DFT results

Q: What does DFT-r2SCAN give for Ta₃SiN₄ (Pm3̄m, cubic)?
A: The ε_misfit on AlN(0001) (best match with symmetry retained) is 0.1 %, the minimum matching area on AlN(0001) within 2% lattice mismatch is 33 Å², the misfit strain for the best simple symmetry-preserving match to AlN(0001) is 0.1 % and the lattice mismatch strain with the AlN(0001) substrate at the best simple match is 0.1 %.